Calculated properties

chalcopyrite copper gallium sulfide (I-42d, No. 122) by GGA-PBEsol → lattice constant a 5.284 Å, cell length c 10.48 Å, ρ 4.480 g/cc, mean nearest-neighbour distance 2.276 Å [experimental value: a = 5.36 Å (298 K), density 4.4 g/cm³ (gallite, calculated from lattice constants, X-ray cell)]
SrCo5In (R-3m) by GGA-PBE → lattice constant a 5.031 Å, cell length c 30.04 Å